Calculated properties

## Mg₅Y in P4/mmm
HSE06 results
ΔEf: 0.0 eV atom⁻¹

## Rh₂AgIn₃ in P4/mmm
PBEsol results
in-plane ρλ product: 14.52 10⁻¹⁶ Ω m²
out-of-plane (c-axis) ρλ product: 11.35 10⁻¹⁶ Ω m²
VRH Poisson's ratio: 0.387
longitudinal wave velocity of the polycrystalline aggregate: 4.000 km s⁻¹
shear sound speed (polycrystalline): 1.719 km s⁻¹
Debye temperature (elastic): 223.9 K

## KLi₂F₃ in I4/mmm
HSE06 results
theoretical E_gap: 9.1 eV

## Pt₅SiP in P4/mmm
PET-OMat-S (machine-learned potential) results
min. optical phonon freq. at Γ (imag. as negative): -94.91 cm-1

## CrSe₂ in P3̄m1
BEEF-vdW results
total magnetic moment per atom: 0.7 μ_B/atom

## SrAg₅Ga in I4̄m2
r²SCAN results
intrinsic resistivity at 300 K: 26 uOhm cm

## Mg₃WP₃ in Cmcm
r2SCAN+rVV10 results
density of states within about 0.4 eV of the Fermi energy: 0.284 states/eV per atom

## Mg6GaAl in P4/mmm
M06-SX results
remark: doubtful: the k-mesh, or the interpolation on it, may be too coarse
density of states within about 0.2 eV of the Fermi energy: 0.324 states/eV per atom

## YLaNi4Ga2 in P-6m2
HSE06 results
theoretical E_gap: 0.0 eV

## BaRuAsO₆ in P312
r2SCAN+rVV10 results
remark: not the ground state
ΔEf: -1.8 eV atom⁻¹

## ZrGeO4 in I41/amd
PET-MAD-S 1.6 (machine-learned potential) results
GH: 88.74 GPa
Hill-averaged Young's modulus: 232.9 GPa
elastic modulus C11: 360.9 GPa
elastic modulus C12: 79.50 GPa
elastic modulus C13: 141.0 GPa
elastic modulus C33: 442.2 GPa

## Ba3SrC8 in C2
r2SCAN+D3(BJ)-ATM results
CBM effective mass: 0.55 m_0

## MgGa₂SnAs₄ in I4̄2m
r²SCAN results
min. optical phonon freq. at Γ (imag. as negative): 72.23 cm-1
Tr(κL)/3 at room temperature: 16.25 W/m·K
lattice thermal conductivity in the c direction at room temperature: 16.41 W/m·K
Tr(κL)/3 at room temperature with zero isotopic mass variance: 16.58 W/m·K

## BaPt₂Cu₄ in I4/mmm
vdW-DF-cx results
volume per atom: 16 Å3/atom

## MgCoNi₂C in P4/mmm
PBEsol results
remark: without LO-TO splitting
maximum zone-center phonon frequency (no LO-TO splitting): 666 cm-1

## rock-salt CdS in Fm-3m
sX-LDA results
theoretical lowest direct bandgap: 2.236 eV
measured: CdS (wurtzite, P63mc): band gap 2.42 eV (at Γ)

## Ga₂AlSbTe₃ in Cm
r²SCAN results
mass density: 5.065 g/cm³
avg. NN distance rNN: 2.608 Å
lattice constant a: 14.18 Å
b: 4.242 Å
length of lattice vector c: 7.405 Å
angle between the a and c axes of the conventional cell: 98.97 degrees

## Zr₈AgAuIn₂ in C2/m
r²SCAN results
volume per atom: 22 Å3/atom

## Sc₆IrRuPt₄ in C2/m
PBEsol results
ΔEf: -1.1 eV atom⁻¹

## Cs2HfCl6 in Fm-3m
r²SCAN results
mean electronic dielectric constant ε∞: 2.752
long-wavelength refractive index n∞ averaged over polarisation directions: 1.659
Δn (ne − no): 0.000

## TiCr₂SiC₄ in P3m1
AM05 results
volume per atom: 11 Å3/atom

## Cs₂TiBr₅I in I4mm, +1% (110) biaxial strain
PBEsol results
remark: doubtful
ε(0): 9

## Rb2PbSe2O8 in R-3m
r²SCAN results
remark: without LO-TO splitting
maximum zone-center phonon frequency (no LO-TO splitting): 905 cm-1

## PbBrI in R3̄m, P = 1 GPa
HSE06+D3 results
lattice constant a: 4.478 Å
length of lattice vector c: 39.03 Å
mass density: 6.085 g/cm³
avg. NN distance rNN: 3.122 Å
shortest I–X distance (X in the first shell): 3.205 Å
distance from I to its farthest first-shell neighbor: 3.205 Å

## CaPdTe in P6̄m2
PBEsol results
bulk modulus B: 66 GPa

## TiIrCu₂ in P4/mmm
PBEsol results
remark: without LO-TO splitting
maximum zone-center phonon frequency (no LO-TO splitting): 269 cm-1

## ScAlN₂ in R3̄m, +1% (0001) biaxial strain
WC results
theoretical lowest direct bandgap: 1.539 eV

## Al5AsSb4 in I-4m2
PBEsol results
harmonic mean of the directional hole effective masses: 0.182 m_0
GH: 30.28 GPa
Hill-averaged Young's modulus: 77.12 GPa
elastic modulus C11: 103.1 GPa
elastic modulus C12: 24.89 GPa

## NbNi3 in Pmmn
HSE06 results
theoretical E_gap: 0.0 eV

## RbRaF6 in Pm-3, -1% uniaxial strain along [001]
PET-MAD-S 1.6 (machine-learned potential) results
min. optical phonon freq. at Γ (imag. as negative): 97.58 cm-1

## NaICl₆ in R3̄
vdW-DF-C09 results
ΔEf: -1.0 eV atom⁻¹

## CsAg2RhF6 in R-3
LDA results
elastic modulus C33: 35.03 GPa
elastic modulus C44: 12.83 GPa
VRH Poisson's ratio: 0.401
longitudinal wave velocity of the polycrystalline aggregate: 3.221 km s⁻¹
shear sound speed (polycrystalline): 1.308 km s⁻¹
Debye temperature (elastic): 174.7 K